Simulation summary

Task: estimate the DD-r2SCANH with spin-orbit coupling result for RhPS (#198).
Answer: calculated band gap 2.0 eV

Q: What does r2SCAN+U give for CuFeO2 (I-42d)?
A: The calculated band gap is 0.3 eV.
Measurements on CuFeO2 (delafossite, R-3m) find a band gap of 1.5 eV (indirect, approximate).

Q: What does hybrid DFT (HSE06) give for Zn2Pt3O8 (C2/m)?
A: The calculated band gap is 2.7 eV.

Q: What does hybrid DFT (HSE06) give for Pt8AsS15 (#10)?
A: The calculated band gap is 1.1 eV.

Q: What does hybrid DFT (HSE06) give for CsSbAs (#69)?
A: The calculated band gap is 1.4 eV.

Task: estimate the DD-RSH-CAM with spin-orbit coupling result for LaLuSc2O6 (#26).
Answer: calculated band gap 7.5 eV

Task: estimate the G0W0 with spin-orbit coupling result for In2SiSe (#122).
Answer: calculated band gap 1.0 eV

Q: What does DFT (r2SCAN) give for LiCu2Mn5Te8 (#115)?
A: The calculated band gap is 0.0 eV.

Task: estimate the r2SCANh result for Ga2Se5 (#87).
Answer: calculated band gap 2.4 eV

Task: estimate the hybrid DFT (HSE06) result for LaBi2Te4I (P3m1).
Answer: calculated band gap 1.3 eV

Task: estimate the DFT (r2SCAN) result for OsBe (#187).
Answer: calculated band gap 0.0 eV

Q: What does hybrid DFT (HSE06) give for Mg5Te4S (#119)?
A: The calculated band gap is 3.1 eV.

Task: estimate the r2SCANh result for CdGa20P20S (#143).
Answer: calculated band gap 2.3 eV

Task: estimate the r2SCANh result for SrCaTa2Nb2O12 (#13).
Answer: calculated band gap 5.1 eV

Q: What does GW (G₀W₀@r2SCAN) give for GaAl4As5 (#82) (start: r²SCAN)?
A: The calculated band gap is 2.4 eV.

Task: estimate the HSEsol result for Ca2InO(OH)3 (R3m).
Answer: calculated band gap 1.4 eV

Q: What does hybrid DFT (HSE06) give for CsHgF4 (#15)?
A: The calculated band gap is 1.9 eV.

Task: estimate the HSE06+D3 result for Ga2TeSe2 (#44).
Answer: calculated band gap 0.4 eV

Task: estimate the hybrid DFT (HSE06) result for RhSi4O8N2Br (#11).
Answer: calculated band gap 2.5 eV

Q: What does r2SCAN+rVV10 give for Ru2Te5 (Pbcn)?
A: The calculated band gap is 0.0 eV.

Task: estimate the r2SCANh result for RbNbO3 (#63).
Answer: calculated band gap 5.1 eV

Q: What does DFT (r2SCAN) give for Cs3Ta3O6(BO3)2 (#157)?
A: The calculated band gap is 3.4 eV.

Q: What does DFT (r2SCAN) give for Zn5Ga6O14 (#2)?
A: The calculated band gap is 2.3 eV.

Task: estimate the DFT (r2SCAN) result for IrGaGe (#99).
Answer: calculated band gap 0.0 eV